Computed values

GLLB-SC gives Sr2Ca2As2S (I4/mmm) a hole mass (harmonic mean over directions) of 0.503 m_e.
r²SCAN predicts that RhCu2Ag2 (C2/m) has a volume of 14.3 Å³/atom.